Formula	Method	Segregation energy per defect [eV]	Boundary energy [J/m²]	Excess volume [Å]
a (20-23) grain boundary in Ru with F in hole 2	PET-MAD (a learned potential)	-1.70	0.618	0.618